{"formula": "gaseous LuMe2", "case": "name: dimethyllutetium", "xc": "ωB97M-V//ωB97X-D3(BJ)", "Lu 6s contribution to the orbital occupied by the extra electron at the optimized anion geometry [%]": 56, "Lu 5d contribution to the orbital occupied by the extra electron at the optimized anion geometry [%]": 10, "C 2p contribution to the orbital occupied by the extra electron at the optimized anion geometry [%]": 7, "C 2s contribution to the orbital occupied by the extra electron at the optimized anion geometry [%]": 5, "excess-electron orbital weight outside the occupied free-atom shells (relaxed anion) [%]": 22, "rms radius of the anion orbital holding the extra electron after geometry relaxation [Å]": 2.7}
{"formula": "gaseous LuH2", "case": "name: lutetium dihydride", "xc": "ωB97M-V//ωB97X-D3(BJ)", "Lu 6s contribution to the orbital occupied by the extra electron at the optimized anion geometry [%]": 47, "H 1s contribution to the orbital occupied by the extra electron at the optimized anion geometry [%]": 17, "Lu 5d contribution to the orbital occupied by the extra electron at the optimized anion geometry [%]": 11, "excess-electron orbital weight outside the occupied free-atom shells (relaxed anion) [%]": 25, "rms radius of the anion orbital holding the extra electron after geometry relaxation [Å]": 2.5}